First-principles data

formula & symmetry & system & method & remark & result \\
\hline
trigonal SrRh$_{2}$O$_{6}$ (10$\bar{1}$0) surface & P$\bar{3}$1m, no. 162 & terminated by a half-occupied layer of SrO$_{2}$ over Rh, from the bulk band edges & DFT (r2SCAN) & - & electron affinity (EA) 4.9 eV \\
PtSi3As2 & P1 & Si vacancy, site 1a at 0.19 0.75 0.84, in the growth that favours it most & r2SCAN with HSE06 band edges & further charges may be stable & formation energy in the +1 charge state with the Fermi level at the valence band maximum 2.16 eV; formation energy in the -1 charge state with the Fermi level at the valence band maximum 2.31 eV; formation energy in the -2 charge state with the Fermi level at the valence band maximum 2.93 eV; formation energy in the -3 charge state with the Fermi level at the valence band maximum 4.12 eV \\
wurtzite BeO & P63mc & Cu on Be's site & r2SCAN with HSE06 band edges & - & number of unpaired electrons in the +2 charge state 1; number of unpaired electrons in the +1 charge state 2; number of unpaired electrons in the 0 charge state 1; number of unpaired electrons in the -1 charge state 0.00; number of unpaired electrons in the -3 charge state 0.00 \\
rhombohedral HfZr$_{3}$Ru$_{4}$ (0001) surface & R$\bar{3}$m, no. 166 & terminated by Zr over Ru, Zr, Ru and Hf and, on the other side, terminated by Ru over Zr, Ru and Hf & DFT (r2SCAN) & - & average surface energy 2.61 J/m2; mean surface stress (f$_{xx}$ + f$_{yy}$)/2 (tension positive) 2.7 N/m \\
tetragonal MgCd$_{4}$Se$_{5}$ & I$\bar{4}$, no. 82 & interstitial cadmium ($\mathrm{Cd_{i}}$) & r2SCAN+rVV10 with HSE06 band edges & further charges may be stable & transition level ε(+2/+1) measured from the VBM 1.72 eV; transition level ε(+2/+1) measured down from the CBM 0.22 eV; transition level ε(+1/0) measured from the VBM 1.86 eV; transition level ε(+1/0) measured down from the CBM 0.08 eV \\
Zn$_{2}$SiO$_{4}$-III & Pnma, no. 62 & phosphorus replacing silicon ($\mathrm{P_{Si}}$) & DD-RSH-CAM & - & transition level ε(+1/0) measured from the VBM 6.93 eV; transition level ε(+1/0) measured down from the CBM 0.12 eV \\
triclinic C$_{3}$H$_{9}$AsN$_{6}$O$_{4}$ (1$\bar{1}$1) surface & P$\bar{1}$, no. 2 & terminated by H over O & r2SCAN+rVV10 & - & change in distance of the outermost H atoms from the slab midplane on relaxation 0.07 Å \\
orthorhombic Sr$_{2}$SnS$_{4}$ & Ama2, no. 40 & sulfur-on-tin antisite defect ($\mathrm{S_{Sn}}$) & r2SCAN+rVV10 with HSE06 band edges & further charges may be stable & no-phonon line energy for hole trapping by the defect in charge state -2 2.11 eV; Franck–Condon relaxation energy on hole trapping by the -2 charge state 0.72 eV; mean phonon energy of the q → q + 1 hole-capture transition with q = -2 21 meV; lower limit on the Huang–Rhys factor for hole capture by a center of charge -2 34.6; classical activation energy for non-radiative capture of a hole by the defect with charge -2 0.67 eV; E$_{em}$ (radiative h⁺ capture, initial charge -2) 1.39 eV \\